Simulation summary

Crystal & Space group & Theory & Remark & m$_{e}$* [m0] \\
\hline
Ba$_{2}$CaB$_{2}$Se$_{6}$ & C2/m & DFT-r2SCAN & doubtful & 0.90 \\
RbAgSe & P6$_{3}$/mmc & DFT-PBEsol & doubtful: the gap is so narrow that the bands may be inverted & 0.05 \\
ordered Mg$_{0.5}$Hg$_{0.5}$Se$_{0.25}$S$_{0.75}$ & Pm & MN15-L & - & 0.20 \\
RbAg$_{2}$H$_{2}$F & I4/mmm & rSCAN & - & 0.54 \\